{"formula": "Ge₂SeTe", "case": "ultrathin sheet, biaxial strain ε∥ = -0.75%", "xc": "WC", "computed direct gap Eg,dir [eV]": 0.661}
{"formula": "AlO (aluminium monoxide)", "sg": "Imm2", "xc": "DFT (PBEsol)", "computed direct gap Eg,dir [eV]": 2.387}